Relaxed structures from a DFT study of the gas-phase abstraction Ni(tmeda)Cl2 + Cl → Ni(CH3N(CH3)CH2CHN(CH3)CH3)Cl2 + HCl; tmeda: tetramethylethylenediamine

They can include metastable forms and fragments. Learned potentials proposed many of the starting structures.

The products' complex (6 C, 3 Cl, 16 H, 2 N and 1 Ni atoms, doublet), relaxed in ωB97X-D3(BJ):
28
pbc="F F F"
Ni 0.006 -1.543 -0.474
C 0.912 -0.851 2.272
H 1.748 -0.402 1.721
H 1.19 -1.885 2.516
H 0.744 -0.282 3.205
N -0.304 -0.858 1.447
C -1.439 -1.432 2.18
H -1.17 -2.443 2.516
H -1.691 -0.817 3.063
H -2.304 -1.507 1.509
C -0.605 0.486 0.897
H -1.674 0.522 0.662
H -0.367 1.291 1.62
C 0.221 0.556 -0.366
H 1.306 0.545 -0.234
H 3.342 -0.575 -0.411
N -0.17 1.226 -1.466
C 0.717 1.205 -2.624
H 1.747 1.01 -2.297
H 0.675 2.173 -3.143
H 0.407 0.407 -3.321
C -1.559 1.569 -1.73
H -1.589 2.287 -2.559
H -2.015 2.041 -0.85
H -2.132 0.663 -1.994
Cl -2.036 -1.779 -1.251
Cl 2.116 -2.193 -0.716
Cl 3.926 0.585 -0.172
